First-principles data

Rb2GaF5 [P4/mmm], on the lattice of K2GaF5 / GGA-PBEsol (remark: without LO-TO splitting) / highest optical phonon frequency at Γ 519 cm⁻¹
A15 triniobium tin / r2SCAN-L / electronic DOS in a window of about ±0.2 eV centered on the Fermi energy 1.511 states/eV per atom